Calculated properties

According to r2SCAN on r2SCAN+rVV10 geometries, a Cl atom (bonded to Al; accepting an H bond from N, accepting 2 H bonds from O) of intact adsorbed AlMe2Cl on β-Si3N4(0001) with 6.0 OH and 6.0 NH per nm² (coverage 0.67 per nm²) (remark: the surface is metastable, as it has a lower form; a bond of the surface opens) has a ground-state Bader charge of Cl of -0.82 e, a net Bader charge of the core-ionized chlorine atom, core-hole charge included of -0.01 e and an adsorbate Bader electron gain in the core-hole state (overstates charge transfer) of 0.11.
At the binary-encounter-Bethe (BEB) theory on G0W0 levels//ωB97X-D3(BJ) level, gaseous Mo(Me-amd) (name: (N,N'-dimethylacetamidinato)molybdenum) (remark: not checked against measurements) shows an electron-impact total ionization cross section (TICS) at 50 eV of 22.9 Å², an electron-impact total ionization cross section (TICS) at 70 eV of 23.7 Å², an electron-impact total ionization cross section (TICS) at 100 eV of 22.8 Å², an electron-impact total ionization cross section (TICS) at 200 eV of 17.9 Å², an electron-impact total ionization cross section (TICS) at 500 eV of 10.4 Å² and an electron-impact total ionization cross section (TICS) at 1000 eV of 6.28 Å².